Calculations on Ni₇Ge in P6̄m2 with DFT (r2SCAN) yield an imaginary part of the interband dielectric function at 0.5 eV of 125, an imaginary part of the interband dielectric function at 0.75 eV of 71, an imaginary part of the interband dielectric function at 1 eV of 40, an imaginary part of the interband dielectric function at 1.25 eV of 35, an imaginary part of the interband dielectric function at 1.5 eV of 32 and an imaginary part of the interband dielectric function at 2 eV of 22.

Calculations on ScPtBi in F4̄3m with DFT (r2SCAN) yield an imaginary part of the interband dielectric function at 3 eV of 17 and an imaginary part of the interband dielectric function at 5 eV of 12.

Calculations on Ti₂PdSn in I4/mmm with DFT (r2SCAN) yield an imaginary part of the interband dielectric function at 3 eV of 12 and an imaginary part of the interband dielectric function at 5 eV of 12.

Calculations on CoPd₃Te₈ in C2/m with r²SCAN+rVV10 yield an imaginary part of the interband dielectric function at 3 eV of 9.8 and an imaginary part of the interband dielectric function at 5 eV of 4.0.

Calculations on LaMgAuGe₂ in I4̄m2 with DFT (r2SCAN) yield an imaginary part of the interband dielectric function at 3 eV of 16 and an imaginary part of the interband dielectric function at 5 eV of 9.3.

Calculations on PdIn₃Sn in C2/m with DFT (r2SCAN) yield an imaginary part of the interband dielectric function at 0.5 eV of 117, an imaginary part of the interband dielectric function at 0.75 eV of 79, an imaginary part of the interband dielectric function at 1 eV of 56, an imaginary part of the interband dielectric function at 1.25 eV of 42, an imaginary part of the interband dielectric function at 1.5 eV of 36 and an imaginary part of the interband dielectric function at 2 eV of 24.

Calculations on ScNi2Ir in P4/mmm with DFT (r2SCAN) yield an imaginary part of the interband dielectric function at 3 eV of 21 and an imaginary part of the interband dielectric function at 5 eV of 8.5.

With DFT (r2SCAN), we obtain for Fr₂K(CO₃)₂ in C2/m an imaginary part of the interband dielectric function at 3 eV of 0.00 and an imaginary part of the interband dielectric function at 5 eV of 0.00.

Calculations on FeNi₂GaN in P4/mmm with DFT (r2SCAN) yield an imaginary part of the interband dielectric function at 3 eV of 15 and an imaginary part of the interband dielectric function at 5 eV of 14.

Calculations on Mg₂PdGa in P2₁/m with DFT (r2SCAN) yield an imaginary part of the interband dielectric function at 0.5 eV of 86, an imaginary part of the interband dielectric function at 0.75 eV of 70, an imaginary part of the interband dielectric function at 1 eV of 50, an imaginary part of the interband dielectric function at 1.25 eV of 33, an imaginary part of the interband dielectric function at 1.5 eV of 23 and an imaginary part of the interband dielectric function at 2 eV of 13.

Calculations on Y₂ScRuGa₃Ge₂ in Amm2 with DFT (r2SCAN) yield an imaginary part of the interband dielectric function at 0.5 eV of 16, an imaginary part of the interband dielectric function at 0.75 eV of 17, an imaginary part of the interband dielectric function at 1 eV of 20, an imaginary part of the interband dielectric function at 1.25 eV of 19, an imaginary part of the interband dielectric function at 1.5 eV of 21 and an imaginary part of the interband dielectric function at 2 eV of 18.

Calculations on Ba₂Ag₃In₆ in P6̄2m with DFT (r2SCAN) yield an imaginary part of the interband dielectric function at 0.5 eV of 65, an imaginary part of the interband dielectric function at 0.75 eV of 72, an imaginary part of the interband dielectric function at 1 eV of 50, an imaginary part of the interband dielectric function at 1.25 eV of 33, an imaginary part of the interband dielectric function at 1.5 eV of 23 and an imaginary part of the interband dielectric function at 2 eV of 17.

With DFT (r2SCAN), we obtain for Sr2AuGaN in P21/m an imaginary part of the interband dielectric function at 0.5 eV of 38, an imaginary part of the interband dielectric function at 0.75 eV of 26, an imaginary part of the interband dielectric function at 1 eV of 14, an imaginary part of the interband dielectric function at 1.25 eV of 9.8, an imaginary part of the interband dielectric function at 1.5 eV of 6.0 and an imaginary part of the interband dielectric function at 2 eV of 4.5.

Calculations on ZnIn12Bi3 in P4/mmm with DFT (r2SCAN) yield an imaginary part of the interband dielectric function at 3 eV of 9.0 and an imaginary part of the interband dielectric function at 5 eV of 1.5.

Calculations on Ca₃AgIn₃Si₂ in P6̄2m with DFT (r2SCAN) yield an imaginary part of the interband dielectric function at 3 eV of 15 and an imaginary part of the interband dielectric function at 5 eV of 4.8.

Calculations on Ni₂RuRh₂ in P3̄m1 with DFT (r2SCAN) yield an imaginary part of the interband dielectric function at 3 eV of 15 and an imaginary part of the interband dielectric function at 5 eV of 4.6.

Calculations on BaMgZn₂ in Pnma with DFT (r2SCAN) yield an imaginary part of the interband dielectric function at 3 eV of 8.4 and an imaginary part of the interband dielectric function at 5 eV of 2.8.

With DFT (r2SCAN), we obtain for ScTi2Ni2 in P4/mbm an imaginary part of the interband dielectric function at 3 eV of 18 and an imaginary part of the interband dielectric function at 5 eV of 8.1.

With DFT (r2SCAN), we obtain for CuMgZn2S4 in I-42m an imaginary part of the interband dielectric function at 0.5 eV of 11, an imaginary part of the interband dielectric function at 0.75 eV of 3.3, an imaginary part of the interband dielectric function at 1 eV of 2.3, an imaginary part of the interband dielectric function at 1.25 eV of 2.4, an imaginary part of the interband dielectric function at 1.5 eV of 1.3 and an imaginary part of the interband dielectric function at 2 eV of 0.72.

With r²SCAN+rVV10, we obtain for TaTeS in P2₁/m an imaginary part of the interband dielectric function at 3 eV of 6.8 and an imaginary part of the interband dielectric function at 5 eV of 8.3.

With DFT (r2SCAN), we obtain for Mg₆AgIn₅ in Cmmm an imaginary part of the interband dielectric function at 3 eV of 6.3 and an imaginary part of the interband dielectric function at 5 eV of 1.5.

Calculations on Ca2Pt4CuSi3 in P-4m2 with DFT (r2SCAN) yield an imaginary part of the interband dielectric function at 0.5 eV of 67, an imaginary part of the interband dielectric function at 0.75 eV of 47, an imaginary part of the interband dielectric function at 1 eV of 30, an imaginary part of the interband dielectric function at 1.25 eV of 23, an imaginary part of the interband dielectric function at 1.5 eV of 21 and an imaginary part of the interband dielectric function at 2 eV of 12.

With DFT (r2SCAN), we obtain for HfPd6Pt in P4/mmm an imaginary part of the interband dielectric function at 3 eV of 17 and an imaginary part of the interband dielectric function at 5 eV of 7.2.

Calculations on KZnBi in P6₃/mmc with r²SCAN+rVV10 yield an imaginary part of the interband dielectric function at 0.5 eV of 12, an imaginary part of the interband dielectric function at 0.75 eV of 7.6, an imaginary part of the interband dielectric function at 1 eV of 5.7, an imaginary part of the interband dielectric function at 1.25 eV of 4.8, an imaginary part of the interband dielectric function at 1.5 eV of 4.2 and an imaginary part of the interband dielectric function at 2 eV of 4.9.